{"compound": "corundum-type Cr2O3", "method": "PW91", "highest spin moment of any atom [Bohr magnetons]": 2.573, "expt.": "ordered moment = 2.8 μB (corundum, for Cr, neutron diffraction)"}
{"compound": "orthorhombic Fe2BaSe3(001)", "space_group": "Pnma, orthorhombic", "system": "4.5 Å film", "method": "PBEsol", "remark": "not the ground state", "highest spin moment of any atom [Bohr magnetons]": 3.056}
{"compound": "hexagonal CrCsF4", "space_group": "P-62m, hexagonal", "method": "r2SCAN", "highest spin moment of any atom [Bohr magnetons]": 2.334}
{"compound": "TiSn2S6", "space_group": "P-3m1", "system": "V substituting for Ti, 1 in 4", "method": "vdW-DF2", "highest spin moment of any atom [Bohr magnetons]": 1.152}